HSE06+D3(BJ) run on Si3GeTe4I4 (space group P1) finished: calculated minimum vertical band gap = 1.401 eV
GAM run on Co4Pt (space group I4/m) finished: DOS within ~0.4 eV of E_F = 1.151 states/eV per atom, spin polarization ratio near the Fermi energy = -76.00 %, largest atomic spin magnetic moment = 1.918 μ_B
TPSSh run on Sr3CaSe8 (space group P2), +2.4% uniaxial strain along [001] finished: calculated energy band gap = 1.34 eV
PBEsol run on CaZn2SnSi (space group I-4m2) finished: average volume per atom = 20.3 Å³/atom
rVV10 run on BiIn2SbTe6 (space group Pm), -3% biaxial strain in the (001) plane finished: min. optical phonon freq. at Γ (imag. as negative) = 31.65 cm-1
PET-MAD-S 1.6 (machine-learned potential) run on K2MgH3F (space group Immm), +2% biaxial strain in the (001) plane finished: average volume per atom = 15.9 Å³/atom
r2SCAN run on Al2SbBi (space group I-42d) finished: lattice parameter along the a axis = 6.271 Å, lattice parameter c = 12.53 Å, density = 5.185 g/cm³, ⟨d_NN⟩ = 2.698 Å
HSE06 run on CdCuOS (space group P4/nmm), -0.75% biaxial strain in the (100) plane finished: calculated energy band gap = 0.00 eV
HISS run on VNi6Bi (space group P4/mmm), -1% biaxial strain in the (001) plane finished: calculated energy band gap = 0.00 eV
HSE06 run on Ba2Sc2P2C (space group I4/mmm) finished: calculated energy band gap = 0.00 eV
HSE06 run on Al4N2AsSb (space group Pmm2) (remark: without LO-TO splitting) finished: highest-frequency Γ mode without LO–TO splitting = 655 cm-1
r2SCAN run on cubic dicalcium stannide (space group Fm-3m), +2% uniaxial strain along [001], other dimensions held finished: ⟨d_NN⟩ = 3.293 Å, minimum first-shell distance around Ca = 3.293 Å, first-shell Ca bond distance (max.) = 3.293 Å